DFT results

- CH3NH* → CH3* + NH* on Si-terminated TaSi2(10-12): r2SCAN+rVV10//rev-vdW-DF2 (remark: not checked against measurements; the surface itself rearranges) ΔE_rxn (species adsorbed separately) -0.81 eV
- HfO2 in the tetragonal P42/nmc phase with 6.25% titanium substitution on the cation sublattice, coherent with the (001) plane of the polar phase at -1% biaxial strain, in its own most stable orientation, one SQS supercell (Hf30Ti2O64): r2SCAN+rVV10 (remark: the tetragonal cell is distorted, and is tetragonal only on average) effective coordination number of titanium 5.3, mean Ti bond length 1.946 angstrom, effective coordination number of hafnium 6.6, mean Hf bond length 2.119 angstrom, effective coordination number of oxygen 3.3, mean O bond length 2.106 angstrom
- Al(acac)Cl* → Al(acac)* + Cl* on the Al/Ni-terminated NiAl(110) surface, acac: acetylacetonate: RPBE//rev-vdW-DF2 (remark: the top lies below the separated reactants or products) E_TS − E_IS, with the adsorbed reactant as initial state 0.35 eV
- Mo-site Co in free-standing 2H-MoS2 single layer: rev-vdW-DF2 q at E_F = E_VBM + E_g/2 0.00 e
- Ti(NH2)(HF)F* dissociation into Ti(NH2)F* and HF* on the N/Ti-terminated TiN(100) surface: harmonic transition-state theory on optB88-vdW//rev-vdW-DF2 (remark: the same calculation in rev-vdW-DF2 missed its lab check on barriers; freeing the products takes more than this barrier; a reactant or product has no intact minimum) log₁₀ of the forward rate constant k_f (s⁻¹) at 200 °C 10.8, log₁₀ of the forward rate constant k_f (s⁻¹) at 300 °C 11.2, log₁₀ of the forward rate constant k_f (s⁻¹) at 400 °C 11.4
- Co at the coincidence interface of Rh(111) with β-Si3N4(0001), substituting for Rh 1.1 Å from the interface plane, one solute atom per 1.56 nm², matched at 25:3 surface cells, rotated by 30°, Si3N4 strained by 2% and 2%: r2SCAN (remark: not checked against measurements; an idealized interface, with no sites tried inside the Si3N4) segregation energy relative to a substitutional site in bulk Rh (negative = favorable segregation) -0.30 eV
- (Ca, F) co-doped anatase TiO2 (1 Ca_Ti + 2 F_O in 16 f.u.), most stable ordering identified (P-4m2), optimized at zero stress: HSE06 on r2SCAN+rVV10 geometries (remark: not checked against measurements) calculated energy gap 3.74 eV
- AlSb [F-43m]: HSE06 (partly with r2SCAN force constants) + 3- and 4-phonon and isotope scattering (remark: not checked against measurements) mean phonon relaxation rate 1/τ (T = 300 K, f = 0.5 THz) 1.5 ns⁻¹, mean phonon relaxation rate 1/τ (T = 300 K, f = 1 THz) 2.6 ns⁻¹, mean phonon relaxation rate 1/τ (T = 300 K, f = 1.5 THz) 7.7 ns⁻¹, mean phonon relaxation rate 1/τ (T = 300 K, f = 2 THz) 17 ns⁻¹, mean phonon relaxation rate 1/τ (T = 300 K, f = 3 THz) 13 ns⁻¹
- Al_ads on Al-terminated D0_22-Al3Hf(112), surface atoms displaced to the lowest-energy structure found in the as-cut cell: r2SCAN + transition-state theory with r2SCAN vibrations (remark: this method missed its lab check on pure metals' adatoms; uses lower magnetic states in which it wasn't relaxed) log10 of the defect diffusivity perpendicular to [11-1] in cm²/s at 300 °C -8.8, log10 [δ_sD_s (cm³/s)] across [11-1], 100 °C, stoichiometric compound -27.5, log10 [δ_sD_s (cm³/s)] across [11-1], 300 °C, stoichiometric compound -21.1, log10 [δ_sD_s (cm³/s)] across [11-1], 400 °C, stoichiometric compound -19.3
- platinum (111) surface [Fm-3m], unreconstructed surface: LDA on rescaled PBEsol geometries (remark: not checked against measurements) surface energy σ 1.99 J m⁻² [experiment: Pt (Fm-3m): mean surface energy = 2.28 J/m² (at the melting point)]
- fluorinated monoclinic HfO2(-111), with 18.3 F per nm², surface Hf atom (bonded to 4 F and 4 O; 2.2 Å below the adsorbate-free surface's top heavy atom) beside intact adsorbed hexafluoroacetylacetone (enol), coverage 0.76 per nm²: HSE06 ΔSCF on r2SCAN+rVV10 geometries (remark: its lab check passed, but had no case like this; the surface is metastable, as it has a lower form; a bond of the surface opens; less sure for a transition metal in a compound) binding energy offset of the hafnium 4f7/2 photoemission peak from the substrate's own peak 1.13 eV
- amorphous Si3N4 with 4.3 NH2 and 4.3 NH per nm², reaction [C2H3O2]* + HfCl4 → Cl* + [C2H3O2]HfCl3 at a full inhibitor layer of acetic acid (bound by AcOH + NH2* → C2H3O2* + NH3; 4.3 per nm²), less one molecule per cell,, 1.16 nm² cell: rev-vdW-DF2//r2SCAN+rVV10 (remark: not checked against measurements; its edge-sharing tetrahedra may be unusually reactive; one patch of a glass that a learned potential made; the slab has a lower form) E_TS relative to the separated reactants 0.44 eV, activation energy from the adsorbed state 2.21 eV, reaction energy from the separated reactants to the adsorbed products -1.00 eV, reaction energy from the separated reactants to the separated products 0.02 eV